First-principles data

Q: What does DFT (r2SCAN) give for Ni2Co3Re [#189]?
A: The volume per atom is 11 Å³/atom.